| Compound | Symmetry | System | Functional | Result |
|---|---|---|---|---|
| CaDyS₂ | Fd3̄m | - | DFT (r2SCAN) | smallest principal value of ħω_p 4.52 eV; α_sol (flat surface) 45 %; daylight transmittance at a film thickness of 200 nm 7 %; ωp,mid/ωp,max (principal values) 1 |
| ClInK | P4/nmm | - | r2SCAN+rVV10 | smallest principal value of ħω_p 0.39 eV; α_sol (flat surface) 37 %; LSPR quality factor −ε′/ε″ (λ = 633 nm) 5.08; optical reflectivity at a wavelength of 633 nm 65 % |
| CTiV₂ | I4/mmm | wavelength: 450, thickness: 10 | DFT (PBE) | smallest principal value of ħω_p 4.05 eV; optical reflectivity at a wavelength of 450 nm 59 %; LSPR quality factor −ε′/ε″ (λ = 450 nm) 0.00; L* value 75; a* value 4; b* (yellowness/blueness) -9 |
| Na₂O₆Ta₃ | P6̄2m | - | r2SCAN+rVV10 | smallest principal value of ħω_p 0.25 eV; α_sol (flat surface) 79 %; LSPR quality factor −ε′/ε″ (λ = 633 nm) 0.00; optical reflectivity at a wavelength of 633 nm 15 % |
| As₆Cu₈Li₁₅ | R3̄m | wavelength: 633, thickness: 10 | DFT (r2SCAN) | smallest principal value of ħω_p 1.35 eV; ωp,mid/ωp,max (principal values) 1; optical reflectivity at a wavelength of 633 nm 48 %; LSPR quality factor −ε′/ε″ (λ = 633 nm) 0.00; L* value 71; a* value 5 |
| BaNaP₂Pt₂ | P6̄m2 | wavelength: 532, thickness: 10 | DFT (PBEsol) | smallest principal value of ħω_p 1.62 eV; ωp,mid/ωp,max (principal values) 1; optical reflectivity at a wavelength of 532 nm 59 %; LSPR quality factor −ε′/ε″ (λ = 532 nm) 1.13; L* value 81; a* value -9 |
| NbTa₂ | I4/mmm | wavelength: 885, thickness: 10 | DFT (r2SCAN) | smallest principal value of ħω_p 7.72 eV; first plasmon energy 13.82 eV; transparency bandwidth above the lowest plasmon energy 0.00 eV; optical reflectivity at a wavelength of 885 nm 85 %; LSPR quality factor −ε′/ε″ (λ = 885 nm) 2.16; L* value 71 |
| B₄CaMo | P6/mmm | wavelength: 800, thickness: 10 | DFT (PBEsol) | smallest principal value of ħω_p 2.65 eV; optical reflectivity at a wavelength of 800 nm 57 %; LSPR quality factor −ε′/ε″ (λ = 800 nm) 0.26; L* value 72; a* value 4; b* (yellowness/blueness) -1 |
| Al₄AuPd | P4/mmm | - | DFT (r2SCAN) | smallest principal value of ħω_p 7.89 eV; α_sol (flat surface) 22 %; LSPR quality factor −ε′/ε″ (λ = 633 nm) 4.61; optical reflectivity at a wavelength of 633 nm 89 %; daylight transmittance at a film thickness of 10 nm 70 % |
| HfNaSSe | R3̄m | - | r2SCAN+rVV10 | smallest principal value of ħω_p 1.27 eV; α_sol (flat surface) 60 %; LSPR quality factor −ε′/ε″ (λ = 633 nm) 0.00; optical reflectivity at a wavelength of 633 nm 8 %; visible light transmittance of a 10 nm thick film 84 % |
| B₂Hf₄N₃ | P3̄m1 | - | DFT (r2SCAN) | smallest principal value of ħω_p 5.81 eV; ωp,mid/ωp,max (principal values) 1 |